Calculated properties

compound, system, functional, remark, electron affinity (EA) [eV]
bismuth(III) sulfide, sheet, SCAN, -, 4.5
MgO, sheet, HSE06, -, 1.7
Mo₂S₃Se, sheet, PBE, doubtful, 3.8
Sb₂STe₂, "sheet, ε_biax = +0.75% in plane", PBE+D2, doubtful, 4.9
CdZnCl₄, "sheet, ε_biax = +1.2% in plane", HSE06@PBE, -, 3.6
thallium(I) iodide, "sheet, ε_biax = +1% in plane", PBE, -, 2.6
CdSc₂Se₄, sheet, PBEsol, -, 4.2
WMoS₄, "sheet, ε_biax = +4% in plane", HSE06, -, 4.5
MoSSe, sheet, HSE06@PBE, doubtful, 3.1
MoW₂Se₆, sheet, LDA, -, 3.9
MoS2, sheet, LDA, -, 4.6
Mo₂SSe₃, "sheet, uniaxial Δa/a0 = +1%, with a the shortest lattice vector", r2SCAN, doubtful, 4.0
BiAsSe2Te, "sheet, on the lattice of BiSbSe2Te", PBE, -, 5.2
In₆Se₅S, "sheet, ε_biax = -1.2% in plane", LDA, -, 4.4
lead(II) iodide, sheet, PBE0@PBE, -, 3.2
BiSbSeTe₂, sheet, PBEsol, doubtful, 4.3